First-principles data

With r2SCAN+rVV10, we obtain for ordered ZnSnSb0.5As1.5(010) surface in #5 a surface energy σ of 0.80 J/m².

With r2SCAN, we obtain for Al3Hf2Ru(10-10) surface in #194 a surface energy σ of 1.83 J/m².

With PBEsol, we obtain for CrSi2-type tantalum digermanide(11-20) surface a surface energy σ of 1.73 J/m².

With r2SCAN+rVV10, we obtain for the (001) surface of Bi3SbS6 in P21/m a surface energy σ of 0.32 J/m².

Calculations on Au2Ca5(111) surface in #15 with r2SCAN yield a surface energy σ of 0.60 J/m².

With r2SCAN+rVV10, we obtain for ordered Mg0.5Zn0.5GeAs2(100) surface in #82 a surface energy σ of 0.84 J/m².

Calculations on InMg2N(0001) surface in #194 with r2SCAN yield a surface energy σ of 0.70 J/m².

Calculations on CuInMg2Se4(010) surface in #8 with r2SCAN+rVV10 yield a surface energy σ of 0.56 J/m².

Calculations on CaCe2N4Th(001) surface in #139 with r2SCAN yield a surface energy σ of 0.87 J/m².

With r2SCAN, we obtain for the (20-1) surface of Zn3Al2Te6 in C2 a surface energy σ of 0.32 J/m².

Calculations on NdO8P2Sc(310) surface in #119 with r2SCAN yield a surface energy σ of 0.81 J/m².

With r2SCAN, we obtain for the (0001) surface of Sc8N5 in R-3m a surface energy σ of 1.93 J/m².